Compound, Space group, Method, Result
Rb2TiF4Cl2, C2/m, r2SCAN+D3(BJ)-ATM, heat of formation -3.07 eV/atom
NiAgGaAl, F-43m, SevenNet-l3i5 (machine-learned potential), mean atomic volume 14.3 A^3/atom